DFT results

| crystal | system | theory | remark | result |
|---|---|---|---|---|
| amorphous InGaZnO_x (In/Ga/Zn molar ratio 2/1/3) | O atom (of a hydroxyl; neighbours Zn at 2.06 Å (which has 4 O), In at 2.08 Å (5 O), Zn at 2.14 Å (5 O); H at 1.037 Å; 1.04 Å from the defect) at interstitial H (charge +1; as a hydroxyl; nearest metals In at 2.4 Å, Zn at 2.4 Å, Zn at 2.5 Å, Zn at 2.6 Å and Zn at 2.7 Å), broadening width 1 eV, energies corrected to reproduce the experimental peak in ZnO | r2SCAN with a full core hole | not checked against measurements; a learned potential made the glass | O K-edge XAS peak cross-section (1st of 2 peaks) 1.13 Mb; σ$_{peak}$ (O K-edge, 2nd of 2 peaks) 1.30 Mb |
| a-InGaO (In:Ga = 1:5) | O atom (neighbours Ga at 1.88 Å (which has 4 O), Ga at 1.92 Å (5 O), Ga at 1.92 Å (5 O)), pristine structure from quench run 4, 1 eV line broadening, absolute energy scale set by the measured peak of ZnO | r2SCAN with half a core hole | not checked against measurements; a learned potential made the glass | O K-edge XAS peak cross-section (1st of 3 peaks) 1.14 Mb; σ$_{peak}$ (O K-edge, 2nd of 3 peaks) 1.06 Mb; σ$_{abs}$ at the 3rd of 3 O K-edge peaks 1.03 Mb |
| amorphous Ga-Zn oxide (Ga:Zn = 1:2) | O atom (neighbours Ga at 1.82 Å (which has 4 O), Zn at 1.95 Å (4 O), Zn at 1.96 Å (4 O)), defect-free, quenched sample 5, 1 eV broadening, energy scale calibrated to ZnO's measured peak | r2SCAN with half a core hole | not checked against measurements; a learned potential made the glass | O K-edge XAS peak cross-section (1st of 2 peaks) 1.36 Mb; σ$_{peak}$ (O K-edge, 2nd of 2 peaks) 0.62 Mb |
| amorphous InGaZnO4 of low density (5.53 g/cm³) | O atom (of a hydroxyl; neighbours Zn at 1.96 Å (which has 5 O), Zn at 2.11 Å (5 O), In at 2.26 Å (5 O); H at 0.974 Å; 0.97 Å from the defect) at interstitial H (charge +1; as a hydroxyl; nearest metals Zn at 2.3 Å, Zn at 2.4 Å, In at 2.5 Å, Ga at 2.7 Å and Ga at 3.4 Å), 1 eV broadening, energy scale calibrated to ZnO's measured peak | r2SCAN with half a core hole | not checked against measurements; a learned potential made the glass | O K-edge XAS peak cross-section (1st of 2 peaks) 1.42 Mb; σ$_{peak}$ (O K-edge, 2nd of 2 peaks) 1.28 Mb |
| amorphous InGaZnO_x (In/Ga/Zn molar ratio 1/4/1) | O atom (neighbours Ga at 1.84 Å (which has 4 O), In at 2.03 Å (5 O), Zn at 2.07 Å (5 O)), pristine structure from quench run 1, 1 eV line broadening, absolute energy scale set by the measured peak of ZnO | LAK with a full core hole on r2SCAN geometries | not checked against measurements; a learned potential made the glass | O K-edge XAS peak cross-section (1st of 3 peaks) 0.94 Mb; σ$_{peak}$ (O K-edge, 2nd of 3 peaks) 0.74 Mb; σ$_{abs}$ at the 3rd of 3 O K-edge peaks 0.75 Mb |
| a-GaZnO (Ga:Zn = 1:5) | O atom (neighbours Ga at 1.93 Å (which has 4 O), Zn at 1.99 Å (4 O), Zn at 2.06 Å (5 O), Zn at 2.16 Å (4 O)), pristine structure from quench run 6, 1 eV line broadening, absolute energy scale set by the measured peak of ZnO | r2SCAN with half a core hole | not checked against measurements; a learned potential made the glass | peak photoabsorption cross section in the single-peaked O K-edge spectrum 1.77 Mb |
| amorphous Ga-Zn oxide (Ga:Zn = 1:1) | O atom (neighbours Ga at 1.93 Å (which has 4 O), Ga at 1.94 Å (4 O), Ga at 1.97 Å (4 O), Zn at 2.20 Å (4 O); 1.89 Å from the defect) at an O vacancy (charge +2; the missing O was bonded to 2 Ga and 1 Zn; nearest metals Ga at 1.7 Å, Ga at 2.0 Å, Zn at 2.3 Å, Ga at 2.6 Å and Ga at 2.7 Å), 1 eV broadening, energy scale calibrated to ZnO's measured peak | r2SCAN with half a core hole | not checked against measurements; a learned potential made the glass | O K-edge XAS peak cross-section (1st of 3 peaks) 1.19 Mb; σ$_{peak}$ (O K-edge, 2nd of 3 peaks) 1.51 Mb; σ$_{abs}$ at the 3rd of 3 O K-edge peaks 0.67 Mb |
| amorphous In-Ga-Zn oxide (In:Ga:Zn = 2:1:1) | O atom (neighbours Zn at 1.91 Å (which has 3 O), Zn at 1.97 Å (4 O), In at 2.15 Å (5 O), Zn at 2.19 Å (5 O)), defect-free, quenched sample 7, 1 eV broadening, energy scale calibrated to ZnO's measured peak | r2SCAN with a full core hole | not checked against measurements; a learned potential made the glass | O K-edge XAS peak cross-section (1st of 3 peaks) 1.17 Mb; σ$_{peak}$ (O K-edge, 2nd of 3 peaks) 0.70 Mb; σ$_{abs}$ at the 3rd of 3 O K-edge peaks 0.51 Mb |
| amorphous InGaZnO_x (In/Ga/Zn molar ratio 3/2/1) | O atom (neighbours Ga at 1.87 Å (which has 4 O), Ga at 1.93 Å (4 O), In at 2.13 Å (6 O); 1.46 Å from the defect) at an O vacancy (charge +2; the missing O was bonded to 1 In and 2 Ga; nearest metals Ga at 1.7 Å, In at 2.4 Å, Ga at 2.9 Å, Ga at 3.0 Å and In at 3.4 Å), broadening width 1 eV, energies corrected to reproduce the experimental peak in ZnO | LAK with a full core hole on r2SCAN geometries | not checked against measurements; a learned potential made the glass; includes a lasting rearrangement of the glass | O K-edge XAS peak cross-section (1st of 2 peaks) 1.37 Mb; σ$_{peak}$ (O K-edge, 2nd of 2 peaks) 0.83 Mb |
| amorphous InGaZnO_x (In/Ga/Zn molar ratio 1/3/6) | O atom (neighbours Zn at 1.95 Å (which has 4 O), Zn at 1.96 Å (4 O), Zn at 2.01 Å (4 O), Zn at 2.11 Å (4 O); 2.0 Å from the defect) at an O vacancy (charge +2; the missing O was bonded to 1 Ga and 3 Zn; nearest metals Zn at 2.0 Å, Zn at 2.1 Å, Zn at 2.1 Å, Ga at 2.5 Å and Zn at 3.2 Å), broadening width 1 eV, energies corrected to reproduce the experimental peak in ZnO | r2SCAN with a full core hole | not checked against measurements; a learned potential made the glass | O K-edge XAS peak cross-section (1st of 4 peaks) 1.21 Mb; σ$_{peak}$ (O K-edge, 2nd of 4 peaks) 0.80 Mb; σ$_{abs}$ at the 3rd of 4 O K-edge peaks 0.57 Mb; σ$_{abs}$ at the 4th of 4 O K-edge maxima 0.46 Mb |
| amorphous InGaZnO_x (In/Ga/Zn molar ratio 10/1/1) | O atom (neighbours Zn at 2.05 Å (which has 4 O), In at 2.07 Å (5 O), In at 2.22 Å (6 O), In at 2.40 Å (6 O)), pristine structure from quench run 6, 1 eV line broadening, absolute energy scale set by the measured peak of ZnO | LAK with a full core hole on r2SCAN geometries | not checked against measurements; a learned potential made the glass | O K-edge XAS peak cross-section (1st of 2 peaks) 1.05 Mb; σ$_{peak}$ (O K-edge, 2nd of 2 peaks) 0.61 Mb |
| amorphous In-Ga oxide (In:Ga = 3:1) | mean spectrum of 64 random O atoms, defect-free, 1 eV broadening, energy scale calibrated to ZnO's measured peak | LAK with a full core hole on r2SCAN geometries | not checked against measurements; a learned potential made the glass | O K-edge XAS peak cross-section (1st of 2 peaks) 0.95 Mb; σ$_{peak}$ (O K-edge, 2nd of 2 peaks) 0.67 Mb |
| amorphous InGaZnO_x (In/Ga/Zn molar ratio 1/2/1) | O atom (neighbours Ga at 1.82 Å (which has 4 O), In at 2.12 Å (6 O), In at 2.19 Å (5 O)), pristine structure from quench run 8, 1 eV line broadening, absolute energy scale set by the measured peak of ZnO | r2SCAN with a full core hole | not checked against measurements; a learned potential made the glass | O K-edge XAS peak cross-section (1st of 2 peaks) 0.96 Mb; σ$_{peak}$ (O K-edge, 2nd of 2 peaks) 0.94 Mb |
| a-InGaO (In:Ga = 1:2) | O atom (neighbours Ga at 1.82 Å (which has 4 O), Ga at 1.84 Å (4 O); 3.78 Å from the defect) at an O vacancy (charge 0; the missing O was bonded to 2 In and 1 Ga; nearest metals In at 1.6 Å, Ga at 1.8 Å, In at 2.7 Å, Ga at 3.0 Å and Ga at 3.3 Å), broadening width 1 eV, energies corrected to reproduce the experimental peak in ZnO | LAK with a full core hole on r2SCAN geometries | not checked against measurements; a learned potential made the glass | O K-edge XAS peak cross-section (1st of 2 peaks) 0.93 Mb; σ$_{peak}$ (O K-edge, 2nd of 2 peaks) 0.98 Mb |
| a-InZnO (In:Zn = 1:2) | O atom (neighbours Zn at 2.01 Å (which has 4 O), Zn at 2.04 Å (5 O), In at 2.16 Å (6 O), In at 2.17 Å (5 O)), pristine structure from quench run 6, 1 eV line broadening, absolute energy scale set by the measured peak of ZnO | r2SCAN with half a core hole | not checked against measurements; a learned potential made the glass | O K-edge XAS peak cross-section (1st of 3 peaks) 0.80 Mb; σ$_{peak}$ (O K-edge, 2nd of 3 peaks) 1.03 Mb; σ$_{abs}$ at the 3rd of 3 O K-edge peaks 1.11 Mb |